First-principles data

bare w-ZnO(10-10), surface Zn atom (bonded to 3 O, and to Si of the adsorbate; 0.3 Å above the adsorbate-free surface's top heavy atom) beside the adsorbed product of the step SiCl3* → SiCl2* + Cl* (earlier: Si2Cl6 dissociates at its bond to SiCl3; SiCl3 = trichlorosilyl), coverage 0.75 per nm² / HSE06 ΔSCF on r2SCAN+rVV10 geometries (remark: its lab check passed, but had no case like this; the product may have lower forms) / Zn 2p3/2 CLS relative to the substrate component 0.45 eV